Computed values

According to rev-vdW-DF2, P substituting for S in Mo2STe3 (space group P-3m1) (16.7% P) (remark: doubtful) has a net spin moment of the cell of 0.122 μB and a largest spin moment on one atom of 0.023 μB.
According to PBEsol+D3, ordered Sn0.5Ge0.5O2(001) surface (space group I41/a) (10.9 Å thick) (remark: doubtful: it includes the strain energy of another functional's geometry) has a surface energy of 1.08 J/m2.
At the MACE-MPA-0 (machine-learned potential) level, neutral carbon at an interstitial site in stishovite (silicon(IV) oxide) (oxygen-rich, 24 atoms/cell) shows a formation energy of 9.81 eV.
According to vdW-DF-C09, a two-dimensional (2D) nanosheet of SSeTa (space group P63mc) (2L) has a cleavage energy of 0.55 J/m2.
According to DFT-PBE, Ru substituting for Co in Co (space group Fm-3m) (12.5% Ru) (remark: doubtful) has a change in volume per atom of 4.508 %.
At the PET-OMat-S+D3(BJ) (machine-learned potential) level, ordered CsGaTe0.5S1.5 (space group P1) shows a volume of 33.2 Å³/atom.
At the DFT-PBE level, a (11-20)-oriented surface of SiC (carborundum) (space group P63/mmc) (8.6 Å thick) shows a work function of 5.37 eV. As measured, SiC (6H, P63mc) has a work function of 4.7 eV (300 K, n-type).
At the DFT-PBEsol level, Si substituting for As in β-Mg3As2 (space group P-3m1) (1 in 12) shows a calculated widest gap near the Fermi level of 0.635 eV and a calculated gap between filled and empty levels of 0.000 eV. In experiments on undoped Mg3As2 (cubic, Ia-3), the band gap is 2.6 eV.
At the r2SCAN+rVV10 level, PtSe2Te2Ti (space group Pm) shows a density of states within about 0.2 eV of the Fermi level of 0.141 states/eV per atom.
At the DFT-PBE level, LiNbO3-type lithium metatantalate(11-20) surface (5.1 Å thick) (remark: doubtful: it includes the strain energy of another functional's geometry) shows a surface energy of 1.01 J/m2.
At the DFT-PBE level, antimony substituting for bismuth in BiSeI (bismuth selenide iodide) (space group Pnma) (1-in-8 replacement) shows a lattice constant a of 8.830 Å, a lattice constant b of 4.243 Å, a lattice constant c of 12.04 Å, a mean distance from the doped site to its 5 nearest neighbours of 2.948 Å and a change in volume per atom of -0.468 %.
According to DFT-r2SCAN, magnesium substituting for lithium in LiAl (lithium aluminide) (space group I41/amd) (-0.75% biaxial strain in the (001) plane, 1/16 doping) (remark: doubtful: it includes the strain energy of another functional's geometry) has a substitution energy of 0.93 eV.
According to DFT-r2SCAN, the neutral fluorine self-interstitial in FLi4N (space group I41/a) (24-atom simulation cell, with respect to the elemental phases) (remark: doubtful: it includes the strain energy of another functional's geometry) has a formation energy of -3.82 eV.
According to DFT-PBEsol, ordered AlP0.2As0.8(11-20) surface (space group R3m) (4.0 Å thick) (remark: doubtful: it includes the strain energy of another functional's geometry) has a surface energy of 0.73 J/m2.
At the LAK level, N2TaV (space group P-6) shows a density of states within about 0.4 eV of the Fermi level of 0.186 states/eV per atom.
According to SevenNet-l3i5 (machine-learned potential), iodine substituting for tellurium (next to 3 Mo) in ordered W0.5Mo0.5Te2 (space group P-6m2) (1-in-16 replacement) (remark: doubtful: it includes the strain energy of another functional's geometry) has a substitution energy of 0.33 eV.
At the PW91 level, a (010)-oriented surface of OsSe2 (osmium diselenide) (space group Pnnm) (6.0 Å thick) (remark: doubtful: the gap is so narrow that the bands may be crossed or inverted) shows a calculated smallest direct gap of 0.220 eV.
According to DFT-PBE, ordered InAs0.6Sb0.4(100) surface (space group Imm2) (4.5 Å thick) has an electron affinity of 3.70 eV.
At the HSE06@PBE level, a sheet of GeBiSbTe4 (space group Pm) (1 layer) (remark: doubtful) shows an ionization energy of 5.37 eV.
At the PW91 level, zinc substituting for copper (6-fold site) in Cu2OTi4 (space group F-43m) (1-in-8 replacement) (remark: doubtful: it includes the strain energy of another functional's geometry) shows a substitution energy of -0.30 eV.
At the SevenNet-0 (machine-learned potential) level, neutral oxygen at an interstitial site in C3Hf2Ti (space group P-3m1) (24-atom simulation cell, with respect to the elemental phases) shows a formation energy of 0.00 eV.
According to r2SCAN+D3(BJ), ordered Bi2Se1.5Te1.5 (space group Cm) has a lattice constant a of 7.383 Å, a lattice constant b of 4.263 Å and a lattice constant c of 20.41 Å.
At the DFT-PBEsol level, gallium substituting for germanium in ordered Ge0.25Si0.75 (space group C2/m) (1-in-8 replacement) (remark: doubtful) shows a mean distance from the doped site to its 4 nearest neighbours of 2.414 Å.
At the DFT-PBEsol level, HgMnSeTe(11-20) surface (space group P3m1) (4.4 Å thick) (remark: not the ground state) shows a net magnetic moment of 1.25 μB/atom.
According to DFT-PBE, Cd substituting for Zn in L12 NbZn3 (space group Pm-3m) (1 in 24) has a density of states within about 0.4 eV of the Fermi level of 0.356 states/eV per atom.
At the DFT-PBEsol level, PdPtSi2 (space group Pmn21) shows a lowest optical phonon at the zone centre (negative if imaginary) of 62.56 cm⁻¹.
According to PBE+D3, the neutral carbon vacancy (site 4 of 5) in ordered Sn0.2Si0.8C (space group P3m1) (30-site supercell) (remark: doubtful) has a net spin moment of the cell of 0.400 μB and a largest spin moment on one atom of 0.101 μB.
According to DFT-PBEsol, STe2V2 (space group P-6m2) has a net magnetic moment of 0.24 μB/atom.
According to SevenNet-0 (machine-learned potential), AgAl5Cu4(010) surface (space group Cm) (6.1 Å thick) has a surface energy of 0.96 J/m2.
According to DFT-PBEsol, a (001)-oriented surface of Ni (nickel) (space group Fm-3m) (21.1 Å thick) (remark: doubtful) has a density of states at the Fermi level of 1.841 states/eV per atom.
According to DFT-PBE, the (100) surface of tetragonal SrTiO3 (space group I4/mcm) (11.0 Å film) has an electron affinity of 3.70 eV. In experiments on SrTiO3 (Pm-3m), the electron affinity is 3.9 eV.
According to DFT-PBEsol, the (10-10) surface of Ti2CN (space group R-3m) (4.3 Å film) has a density of states within about 0.2 eV of the Fermi level of 0.561 states/eV per atom.